Calculated properties

Sn3PtS8 in R-3m, +1.6% biaxial strain in the (0001) plane, other dimensions held by vdW-DF -> lowest optical-branch frequency at the BZ center (negative for an imaginary mode) 66.69 cm-1
sodium thallium manganese oxide NaTlMnO2 in P21/c by PBE+U -> average volume per atom 16.3 Å^3/atom
cubic BaTiO3 in Pm-3m, +1% uniaxial strain along [111] by PBEsol (remark: doubtful) -> harmonic mean of the directional hole effective masses 1.132 m_0
La2ScAlO6 in R-3, -1% biaxial strain in the (0001) plane by PBEsol -> calculated electronic band gap 4.45 eV